lithium silver aluminum selenide (LiAgAl₂Se₄) (#121) was studied in DFT (r2SCAN), where its atomic volume equals 23.8 Å3/atom. Within DFT (r2SCAN), Be₂SeS (#115) is found to have a formation energy per atom of -1.07 eV/atom. terbium palladium carbide (TbPdC₂) (#38) was studied in DFT (PBEsol) (remark: doubtful), where its average DOS within approximately ±0.2 eV of the Fermi level equals 1.968 states/eV per atom. Mg₂TiHg intermetallic (#123) was studied in WC, where its atomic volume equals 18.9 Å3/atom.